When a (110)-oriented surface of Fe1 Ru2 Ta1 in Fm3̄m (4.3 Å thick) is calculated with vdW-DF2, the work function Φ is 4.8 eV.